First-principles data

DFT-PBEsol gives antifluorite Na2O (uniaxial strain ∥ [001]: -3%, transverse dimensions constant) a strain energy E_s of 4.445 meV atom⁻¹ and a longitudinal stress in uniaxial tension (+) or compression (−) of -3.356 GPa.